Compound & Symmetry & Theory & Largest long-lived d-shell local moment in the paramagnetic state [μ_B] & max. instantaneous d moment [μ_B] \\
\hline
AlNi₃Co₃Nb & Amm2 & PBEsol+DMFT & 0.490 & 1.736 \\